{"formula": "Mn4RhCo3", "sg": "I4/mmm", "xc": "AM05", "remark": "doubtful: it includes the strain energy of another functional's geometry", "formation enthalpy [eV/atom]": 0.06}
{"formula": "1T-HfS2", "sg": "P-3m1", "case": "Te substituting for Hf, 1 in 9", "xc": "r2SCAN+rVV10", "lattice parameter a [Å]": 3.655, "lattice parameter c [Å]": 5.881, "mean dopant-site bond length (CN = 6) [Å]": 2.620, "volume change per atom [%]": 1.355}
{"formula": "orthorhombic Pt4NaNi11", "sg": "Amm2, no. 38", "case": "near configuration", "xc": "PBEsol", "mean density of states in a window of roughly ±0.4 eV centred on E_F [states/eV per atom]": 1.412, "spin polarization P close to the Fermi level [%]": -51.30, "cell spin magnetic moment [μB]": 17.16, "highest spin moment of any atom [μB]": 0.800, "E_int of the pair (< 0 for attraction) [eV]": -0.382}
{"formula": "MgCdZn3Te5", "sg": "Imm2", "xc": "PET-MAD-S 1.6 (machine-learned potential)", "atomic volume [Å³ per atom]": 30.8}
{"formula": "tetragonal TiTaSb", "sg": "I4/mmm, no. 139", "case": "neutral Ti vacancy, pure-element reservoirs, 30-atom supercell", "xc": "PBEsol", "E_form [eV]": 1.28}
{"formula": "SrB2PtO6", "sg": "R-3", "case": "Ge substituting for B, 7.14% Ge", "xc": "r2SCAN+D3(BJ)", "cell spin magnetic moment [μB]": 1, "highest spin moment of any atom [μB]": 0.184}
{"formula": "BaPtZn", "sg": "P-6m2", "case": "(11-20) surface, 17.5 Å film", "xc": "PBEsol", "workfunction [eV]": 2.91}
{"formula": "orthorhombic CdHgSeTe", "sg": "Pmc21, no. 26", "xc": "r2SCAN", "formation enthalpy [eV/atom]": -0.43}
{"formula": "Mo3As", "sg": "Pm-3n", "xc": "SevenNet-0 (machine-learned potential)", "formation enthalpy [eV/atom]": -0.14}
{"formula": "tetragonal TiV2Ge2", "sg": "P4/mbm, no. 127", "xc": "r2SCAN", "mean density of states in a window of roughly ±0.4 eV centred on E_F [states/eV per atom]": 0.512}
{"formula": "cubic TiCrMnAl(110) slab", "sg": "F-43m, no. 216", "case": "8.4 Å slab", "xc": "rMS-RPBEl", "remark": "doubtful", "workfunction [eV]": 4.27}
{"formula": "rhombohedral Ba2Pd6SiAs", "sg": "R-3m, no. 166", "case": "neutral Pd vacancy, pure-element reservoirs, 30-atom supercell", "xc": "HSE06", "remark": "doubtful: it includes the strain energy of another functional's geometry", "E_form [eV]": 1.14}
{"formula": "orthorhombic ZrTi2Co6P6", "sg": "Fmmm, no. 69", "xc": "r2SCAN", "mean density of states in a window of roughly ±0.4 eV centred on E_F [states/eV per atom]": 0.437, "spin polarization P close to the Fermi level [%]": 1.60, "highest spin moment of any atom [μB]": 0.645, "alloy formation enthalpy from the I4/mmm parent compounds ZrCo2P2 and TiCo2P2 [meV/atom]": 4.244}
{"formula": "tetragonal ordered Hf0.5Ti0.5B2(100) slab", "sg": "I-4m2, no. 119", "case": "9.5 Å slab", "xc": "PBEsol", "surface energy per unit area [J/m2]": 3.97}
{"formula": "Pd2Au6Al", "case": "(100)-cut slab, around 14 Å in thickness, indices relative to the ordered structure's axes, outermost Au exchanged for Ag", "xc": "HISS+SOC", "calculated bandgap [eV]": 0.00}
{"formula": "tetragonal VCo2Pt", "sg": "P4/mmm, no. 123", "case": "neutral Co vacancy, 32 atoms/cell", "xc": "PBEsol", "mean density of states in a window of roughly ±0.4 eV centred on E_F [states/eV per atom]": 0.939, "spin polarization P close to the Fermi level [%]": -22.67, "cell spin magnetic moment [μB]": 5.004, "highest spin moment of any atom [μB]": 0.709}
{"formula": "CaLa2Zn", "sg": "P4mm", "xc": "HSE06", "mean density of states in a window of roughly ±0.2 eV centred on E_F [states/eV per atom]": 1.016, "mean magnitude of the group velocity on the Fermi surface [10⁵ m/s]": 3.215}
{"formula": "ZrPdSi", "sg": "Pnma", "case": "Cu substituting for Pd, 25% Cu", "xc": "HSE06", "calculated gap between the highest occupied and lowest unoccupied levels [eV]": 0.000}
{"formula": "WMoCr", "sg": "P3m1", "case": "neutral W vacancy (14-fold site), 36-atom cell, from the pure elements", "xc": "HSE06", "remark": "doubtful: it includes the strain energy of another functional's geometry", "E_form [eV]": 4.80}
{"formula": "rock-salt lead polonide", "case": "neutral Pb vacancy, Po-rich case, periodic cell with 32 atoms", "xc": "BEEF-vdW", "remark": "doubtful: it includes the strain energy of another functional's geometry", "E_form [eV]": 1.37}
{"formula": "tetragonal TiVAl2(110) slab", "sg": "P4/mmm, no. 123", "case": "3.8 Å slab", "xc": "PBEsol", "net magnetization [μB per atom]": 0.17}
{"formula": "tetragonal HfPd6Ag", "sg": "P4/mmm, no. 123", "case": "substitutional Mg on the Ag site, substituted fraction x = 1/4", "xc": "PBEsol", "energy of substitution [eV]": -1.75}
{"formula": "TaWMoSe6", "sg": "Cm", "case": "sheet, 2 layers", "xc": "HSE06+D3(BJ)", "mean density of states in a window of roughly ±0.2 eV centred on E_F [states/eV per atom]": 0.329}
{"formula": "rhombohedral NbW7", "sg": "R-3m, no. 166", "case": "neutral Nb antisite on the W site (site 2 of 3), Nb-rich case, periodic cell with 32 atoms", "xc": "r2SCAN", "E_form [eV]": -0.25}